Calculated properties

Q: What does rVV10 give for an isolated sheet of ScBiTe3 [R3m, No. 160] (2 monolayers)?
A: The cleaving energy is 0.5 J m-2.

Task: estimate the PBEsol result for Ta incorporated on the Nb sublattice in NbSi4C5 [P3m1, No. 156] (1/7 substitution).
Answer: DOS near E_F (about ±0.4 eV) 0.235 states/eV per atom

Task: estimate the SevenNet-l3i5 (machine-learned potential) result for PrPd2Si2 [I4/mmm, No. 139] (remark: not the ground state).
Answer: average volume per atom 18 A^3/atom

Q: What does BEEF-vdW give for Cs incorporated on the K sublattice in K2HfNbO6 [Fm-3m, No. 225] (1/8 substitution)?
A: The DOS near E_F (about ±0.4 eV) is 0.533 states/eV per atom.